Q: What does RPA@PBEsol//r2SCAN+rVV10 give for the reaction N(surface) + 3 HCl(g) → 3 Cl(surface) + NH3(g) on Cl-substituted β-Si3N4(0001) (rearranged, initially clean, 2.7 N replaced per nm², 3 Cl per replaced N) (1.50 nm² supercell) (remark: not checked against measurements; a rebuilt layer, which a real surface needn't reach; its edge-sharing tetrahedra may be unusually reactive)?
A: The average reaction energy from zero to this coverage is -5.07 eV.

Q: What does (RPA+rSE)@PBEsol//r2SCAN+rVV10 give for the reaction HCl(g) → HCl(surface, split or whole) on HCl-covered hydroxylated monoclinic HfO2(-111) (terminal OH 2.3 nm⁻², bridging OH 2.3 nm⁻², HCl 0.8 nm⁻²) (1.31 nm² supercell) (remark: not checked against measurements; rSE may overbind here)?
A: The average reaction energy from zero to this coverage is -1.77 eV.

Task: estimate the HSE06//r2SCAN+rVV10 result for the reaction H(surface) + 1/2 F2(g) → F(surface) + 1/2 H2(g) on Si(100)-(2×1), with one H on each dimer atom, after replacing 5.1 H per nm² by F (1.18 nm² cell) (remark: r2SCAN+rVV10 missed its lab check on metals).
Answer: average reaction energy from zero to this coverage -3.71 eV

Task: estimate the RPBE//r2SCAN+rVV10 result for the reaction HF(g) → HF(surface, split or whole) on otherwise clean, siloxane-terminated (0001) surface of α-quartz SiO2 at an adsorbed HF coverage of 2.8 nm⁻² (1.44 nm² supercell) (remark: not checked against measurements; a rebuilt layer, which a real surface needn't reach).
Answer: average reaction energy from zero to this coverage -1.05 eV and interval-averaged reaction energy (coverage from 1.4/nm² to the current coverage) -0.94 eV